Calculated properties

## CdSiSb2, (110)-cut slab, about 9 Å thick (on the ordered crystal's own axes), with Bi for the outermost Sb
HISS results
calculated band gap: 0.7 eV

## Ti2CO in I41/amd, No. 141, (110) surface plane, 4.5 Å film
HSE06 results
calculated band gap: 0.0 eV

## SrMgSe2 in R-3m, No. 166, (10-10) surface plane, 9.5 Å film
HSE06 results
remark: doubtful: the cells may differ in a second way, such as a distortion that only some of them made, so their differences needn't come from the stated change
calculated band gap: 1.7 eV

## Ba3Zn2Ge4 in C2/m
GGA-PBEsol results
calculated band gap: 0.0 eV

## CrS2 in R3m, sheet, 2 layers
LDA results
calculated band gap: 0.7 eV

## MgW4Ir5 in P4/mmm, No. 123, (110) surface plane, 5.9 Å film
r2SCAN+D3(BJ) results
calculated band gap: 0.0 eV

## GeTe, (100) film, about 12 Å thick
MS2 results
calculated band gap: 0.4 eV

## CoAsO4 in Imma, No. 74, (110) surface plane, 10.0 Å film
r²SCAN results
calculated band gap: 1.5 eV

## LiBaAlF6 in P312, No. 149
GGA-PBEsol results
calculated band gap: 7.1 eV

## MgLa2Ga2, (100) film, about 8 Å thick (on the ordered crystal's own axes)
HSE06 results
calculated band gap: 0.0 eV

## PtSnV2Se8 in C2/m, No. 12
LDA results
calculated band gap: 0.0 eV

## Co2TlSe2 in I4/mmm, No. 139, (101) surface plane, 10.9 Å film
GGA-PBEsol results
calculated band gap: 0.0 eV

## Ag4CuIn3 in P3m1, No. 156
HSE12s results
calculated band gap: 0.0 eV

## GaSi2GeC3N in Pm
HSE06 results
calculated band gap: 3.3 eV

## NbNi8, (100)-cut slab, about 11 Å thick ({110} on the underlying cubic axes)
HSEsol results
calculated band gap: 0.0 eV

## Ta3Mo, (001) film, about 11 Å thick ({332} on the underlying cubic axes), with Nb for the outermost Ta
HSE06 results
calculated band gap: 0.0 eV